Calculated properties

Formula & Symmetry & Case & Functional & Result \\
\hline
tetragonal Pt$_3$Al & P4/mbm & neutral missing Al atom (v$_\text{Al}$), cell size N$_{atoms}$ = 32 & DFT (PBEsol) & density of states within about 0.4 eV of the Fermi level 0.634 states/eV per atom \\
Ag10NiPdSn4 & Fmm2 & - & DFT (PBEsol) & mean distance from Pd to its 12 nearest neighbours 2.914 Å \\